Computed values

formula, space group, case, method, remark, result, lab value
CsAgFeCrV2O9, P21/m, -, r²SCAN, -, net spin moment 0.0 μB/atom, -
Ba3Ta4TcO15, P4/mbm, -, HSE, the magnetic order is undecided, largest local moment 1.69 μ_B; saturation magnetisation μ_0M_s 0.00 T; energy gain of the FM state over the most stable alternative spin configuration 0.0 meV per magnetic atom, -
Cu3SiO3, Pmc21, -, r²SCAN, -, formation energy -1.4 eV atom⁻¹, -
MnFe6In4SnO18(11-20) slab, P312, -, r2SCAN+U, -, γ_surf 1.2 J/m², -
Li2RuNbO6, R3, -, HSE, -, calculated Eg 2.5 eV, -
Cu2Ni3S4, P21/c, no spin, r2SCAN+rVV10, -, formation energy -0.3 eV atom⁻¹, -
Nb3Al3C, Fd-3m, -, r²SCAN, -, atomic volume 15 Å^3/atom, -
Na12Co5Sn31, C2, -, r²SCAN, the magnetic order is undecided, net spin moment 0.0 μB/atom, -
Fe7Te2I10, C2/m, -, r2SCAN+U+rVV10, -, shear modulus 8 GPa; E-modulus 22 GPa, -
MoCrB4, R-3m, "double counting: fixed, bands: r2scan, kelvin: 600", r2SCAN+DMFT at 600 K with a fixed double counting, -, "minimum of the magnetic-ion character at the VBM and at the CBM (DMFT, 0 if gapless or if the gap is set by a wide band) 0.00 %", -
elemental selenium, R-3, -, r2SCAN+rVV10, -, formation energy 0.0 eV atom⁻¹, "Se (amorphous): formation enthalpy = 1.2 kcal/mol (298 K, glassy)"
Li2Hf2IrPtAlSn, R3m, (11-20) surface, r²SCAN, -, electron work function 3.4 eV, -